{"compound": "substitutional N on an O site near the amorphous SiO2/amorphous InGaZnO4 interface", "system": "layer: amorphous InGaZnO4, distance from interface 1: 0.8 Å, bonded atoms: 1 Ga + 1 In + 1 Si", "method": "r2SCAN", "remark": "one site in one model; a metastable level in HSE06; the glass itself may hold the carrier; includes a wider rearrangement of the stack; not converged with the cell's size; the same calculation in HSE06 missed its lab check", "(+2/+1) charge transition level above the VBM of amorphous InGaZnO4 [eV]": 1.02}
{"compound": "substitutional N on an O site near the amorphous Al2O3/amorphous InGaZnO4 interface", "system": "2.5 Å into the a-InGaZnO4 from interface 1", "method": "r2SCAN", "remark": "one site in one model; the glass itself may hold the carrier; includes a wider rearrangement of the stack; the same calculation in HSE06 missed its lab check", "(+5/-1) charge transition level above the VBM of amorphous InGaZnO4 [eV]": 1.20}